Simulation summary

| formula | symmetry | functional | result |
|---|---|---|---|
| Nb2PdGa3 | P63/mmc, no. 194 | DFT-r2SCAN | cell volume per atom 15.4 Å^3/atom |
| MgAu2In | Pm, no. 6 | DFT-r2SCAN | CIELAB lightness 89; CIELAB a* (+ red, − green) -2; CIELAB yellow-blue coordinate b* 0.00; C* value in CIELAB color space 2 |
| WCrAl2 | P4mm, no. 99 | DFT-r2SCAN | R(450 nm) 58 %; R(550 nm) 52 %; R(633 nm) 48 %; R(650 nm) 48 % |
| MnCo3B4 | Pm | DFT-r2SCAN | second-order elastic constant C46 -4.0 GPa |
| RbCrUO6(OH)·H2O | P21/c, no. 14 | DFT-r2SCAN | B/G ratio 1.84; P-wave velocity VP 2.82 km s⁻¹; shear-wave speed cs 1.58 km s⁻¹; vm 1.76 km s⁻¹; Debye temp. 215 K; minimal lattice thermal conductivity (k_min) 0.56 W/m·K |
| Ni6Ge2P | P-62m, no. 189 | DFT-r2SCAN | ħω_p 3.90 eV; √⟨v_F²⟩ 5.59 ×10⁵ m/s; ρλ 18.9 ×10⁻¹⁶ Ω m²; lowest plasma frequency ωp 3.49 eV; largest principal plasma frequency 4.09 eV; electrical resistivity times electron mean free path (ρ·λ) for transport along the best axis 16.6 ×10⁻¹⁶ Ω m² |
| Ba4YMg5 | P4/mmm, no. 123 | DFT-r2SCAN | bulk resistivity times mean free path along the axis where the product is largest 36.2 ×10⁻¹⁶ Ω m²; charge-current spin polarization Pj -2 % |
| K3Li2IO6 | C2/m, no. 12 | DFT-r2SCAN | electron mass 8° off the ab-plane normal 0.53 m₀; electron mass parallel to the b-axis 0.55 m₀; electron effective mass at 8° from the a axis 0.67 m₀ |
| AgAuF2 | R-3m, no. 166 | DFT-r2SCAN | CIELAB lightness 53; CIELAB a* (+ red, − green) 1; CIELAB yellow-blue coordinate b* -9; C* value in CIELAB color space 9 |
| C4H10Cl2N10Zn | C2/c, no. 15 | r²SCAN+rVV10 shifted to the HSE06 gap | refractive index along the b axis at 589 nm 1.64; principal refractive index at 589 nm (axis inclined 20° to c) 1.68; index of refraction at 589 nm along a principal axis tilted 53° from a 1.81 |
| TlTcH2Cl8 | C2/m | r²SCAN+rVV10 | second-order elastic constant C11 17.3 GPa; second-order elastic constant C12 9.8 GPa; second-order elastic constant C13 5.3 GPa; second-order elastic constant C22 13.5 GPa; second-order elastic constant C23 5.8 GPa; second-order elastic constant C33 57.5 GPa |
| Rb3Bi2InS6 | C2/m | r²SCAN+rVV10 | energy spacing of the two uppermost valence bands 0.13 eV |